Computed values

compound & symmetry & theory & result \\
\hline
trigonal Al3Cu2 & #164 & r2SCAN meta-GGA & closest Cu–Al contact distance 2.45 angstrom \\
monoclinic Be2KB3O7 & #15 & r2SCAN meta-GGA & closest B–O contact distance 1.33 angstrom; closest Be–O contact distance 1.56 angstrom; closest K–O contact distance 2.78 angstrom \\
orthorhombic SiP & - & r²SCAN+rVV10 & closest Si–P contact distance 2.26 angstrom \\
orthorhombic TaCu3Te2S2 & #35 & r2SCAN meta-GGA & closest Ta–S contact distance 2.30 angstrom; closest Cu–S contact distance 2.35 angstrom; closest Cu–Te contact distance 2.59 angstrom \\
orthorhombic AlFeZnO4 & #74 & r²SCAN+U & closest Al–O contact distance 1.91 angstrom; closest Zn–O contact distance 1.96 angstrom; closest Fe–O contact distance 2.01 angstrom \\
Ce4As3 & I-43d & r²SCAN+rVV10 & closest Ce–As contact distance 3.00 angstrom \\
cubic WMnPb2O6 & #225 & r²SCAN+U & closest W–O contact distance 1.92 angstrom; closest Mn–O contact distance 2.13 angstrom; closest Pb–O contact distance 2.87 angstrom \\
SrSF & Cmce & r2SCAN meta-GGA & S–S nearest-neighbor distance 2.11 angstrom; closest Sr–F contact distance 2.49 angstrom \\